| Formula | Space group | Case | Theory | Remark | Result |
|---|---|---|---|---|---|
| cubic TaRhCoZn | F-43m | ε<sub>biax</sub> = +3.6% in the (110) plane, all other strains zero | GGA-PBEsol | - | local orbital moment on the most magnetic species 0.040 Bohr magnetons; energy difference ΔE with respect to the unstrained lattice 48.08 meV/atom; half-trace of the in-plane stress tensor (compression negative) 14.86 GPa |
| cubic MnFe<sub>2</sub>Si | Fm-3m | (001)-plane biaxial strain: +2% | LDA | - | local orbital moment on the most magnetic species 0.020 Bohr magnetons; energy difference ΔE with respect to the unstrained lattice 3.286 meV/atom; half-trace of the in-plane stress tensor (compression negative) 4.332 GPa |
| cubic NbCo<sub>4</sub>Pt | F-43m | (001)-plane biaxial strain: +3% | r²SCAN | doubtful | local orbital moment on the most magnetic species 0.046 Bohr magnetons; energy difference ΔE with respect to the unstrained lattice 20.44 meV/atom; half-trace of the in-plane stress tensor (compression negative) 8.626 GPa |
| tetragonal FePt<sub>2</sub>Ag | P4/mmm | - | LDA | - | local orbital moment on the most magnetic species 0.075 Bohr magnetons |
| cubic MnCoPtAl | F-43m | - | LDA | - | local orbital moment on the most magnetic species 0.049 Bohr magnetons |
| NiPd2Fe | P4/mmm | +1% biaxial strain in the (001) plane | GGA-PBEsol | - | local orbital moment on the most magnetic species 0.070 Bohr magnetons; energy difference ΔE with respect to the unstrained lattice 1.794 meV/atom; half-trace of the in-plane stress tensor (compression negative) 2.174 GPa |
| hexagonal Mn<sub>3</sub>CdGe<sub>2</sub> | P6/mmm | - | r²SCAN | doubtful | local orbital moment on the most magnetic species -0.003 Bohr magnetons |
| orthorhombic MnPt<sub>2</sub>Al | Cmmm | (010)-plane biaxial strain: +3% | rVV10 | not the ground state | local orbital moment on the most magnetic species 0.051 Bohr magnetons; energy difference ΔE with respect to the unstrained lattice 12.23 meV/atom; half-trace of the in-plane stress tensor (compression negative) 3.471 GPa |
| cubic MnFeRhGe | F-43m | ε<sub>biax</sub> = -2.4% in the (111) plane, all other strains zero | GGA-PBEsol | - | local orbital moment on the most magnetic species 0.026 Bohr magnetons; energy difference ΔE with respect to the unstrained lattice 26.14 meV/atom; half-trace of the in-plane stress tensor (compression negative) -14.93 GPa |
| Ni | - | (110)-plane biaxial strain: +0.5% | LDA | - | local orbital moment on the most magnetic species 0.045 Bohr magnetons; energy difference ΔE with respect to the unstrained lattice 0.676 meV/atom; half-trace of the in-plane stress tensor (compression negative) 2.355 GPa |
| Heusler Co<sub>2</sub>MnGa | - | -0.8% strain applied along the [110] axis | GGA-PBEsol | - | local orbital moment on the most magnetic species 0.017 Bohr magnetons; energy difference ΔE with respect to the unstrained lattice 0.526 meV/atom; stress along the uniaxial loading direction (positive for tension) -1.931 GPa |
| Fe3Ge | Fm-3m | +1% uniaxial strain along [111] | GGA-PBEsol | - | local orbital moment on the most magnetic species 0.031 Bohr magnetons; energy difference ΔE with respect to the unstrained lattice 1.203 meV/atom; stress along the uniaxial loading direction (positive for tension) 3.378 GPa |